formula; space group; system; functional; remark; result; measured
pentlandite-type Co9Se8; -; -; r²SCAN; -; E_f -0.20 eV/atom; formation enthalpy -617.6 kJ/mol (298.15 K, direct synthesis calorimetry)
Ge4 Se9; No. 29; iodine atom occupying a selenium lattice site, Wyckoff position 4a (0.15, 0.3, 0.09); r2SCAN+rVV10 with HSE06 band edges; -; "number of singly occupied orbitals in the +1 charge state 0.00; number of singly occupied orbitals in the 0 charge state 1; number of singly occupied orbitals in the -1 charge state 0.00"; -
PNF2; Cmc21; (110) surface, ending in F over F and P, from the bulk band edges; HSE06; -; valence band maximum below the vacuum level 8.69 eV; -
Br6 Li2 Tc1; No. 148; -; r2SCAN+rVV10; -; "exfoliation energy normalised by in-plane area 13.1 meV/Å²; exfoliation energy E_exf 54 meV/atom; monolayer ionization energy 7.34 eV; single-layer electron affinity 5.34 eV"; -
Bi1 Pt1 Te1; No. 198; (110)-oriented surface, outermost layer half a plane of Te, subsurface BiPt2Te; r2SCAN+rVV10; -; outward relaxation of surface Te atoms relative to the slab center -0.11 Å; -
Ga1 Ho1 Pd1; No. 62; (100)-oriented surface, outermost layer Ho, subsurface Ga; r²SCAN; -; outward relaxation of surface Ho atoms relative to the slab center -0.30 Å; -
Cu1 La3 O2 S3; No. 62; cobalt atom occupying a copper lattice site, in the growth limit that most favours this defect; r2SCAN with HSE06 band edges; further charges may be stable; "E_form at the VBM (q = +1) -0.62 eV; E_form at the VBM (q = 0) 0.43 eV; E_form at the VBM (q = -1) 2.35 eV; E_form at the VBM (q = -2) 4.87 eV"; -
Lu4Hf3O12; P-1; Cl on O's site, site 2i at 0.41 0.58 0.18; r2SCAN with HSE06 band edges; further charges may be stable; emission FWHM at room temperature for hole capture in charge state 0 0.68 eV; -
Al3 As4 Ga1; No. 215; vacancy on the aluminum sublattice; r2SCAN with HSE06 band edges; further charges may be stable; luminescence band width at room temperature for capture of an electron by the defect with charge 0 0.24 eV; -
F1 Mg1 Sb1 Sr1; No. 129; hydrogen at an interstitial site, in the growth limit that most favours this defect; r2SCAN with HSE06 band edges; -; "E_form at the VBM (q = +1) 1.15 eV; E_form at the VBM (q = -1) 2.38 eV"; -
La1 S6 Y5; No. 12; (131)-oriented surface, outermost layer La1 S6 Y5, subsurface La1 S6 Y5; r²SCAN; -; scalar surface stress ½ Tr f (positive if tensile) 1.9 N/m; -
Ag1 In1 Mg2 Se4; No. 8; tin atom occupying an indium lattice site; r2SCAN+rVV10 with HSE06 band edges; further charges may be stable; "number of singly occupied orbitals in the +1 charge state 0.00; number of singly occupied orbitals in the 0 charge state 1"; -
Ba1 Sn2 Sr1 Zn2; No. 164; (10-12)-oriented surface, outermost layer Sn, subsurface Zn; r²SCAN; -; vacuum work function 3.48 eV; -
Mo1 O7 Sc3; No. 20; (110)-oriented surface, outermost layer O, subsurface 2 O, from the bulk band edges; HSE06; -; valence band maximum below the vacuum level 6.24 eV; -
Mg1 S1 Se1 Zn1; No. 160; vacancy on the selenium sublattice, in the growth limit that most favours this defect; r2SCAN with HSE06 band edges; -; "E_form at the VBM (q = +2) -0.85 eV; E_form at the VBM (q = +1) 1.18 eV; E_form at the VBM (q = 0) 2.56 eV; E_form at the VBM (q = -1) 5.33 eV; E_form at the VBM (q = -2) 8.17 eV"; -
La10 O3 Si8; No. 191; dilute nitrogen atom occupying an oxygen lattice site; r²SCAN; with a chemical potential of -5.82 eV for the replaced atom; dissolution energy from the elemental solute -2.88 eV; -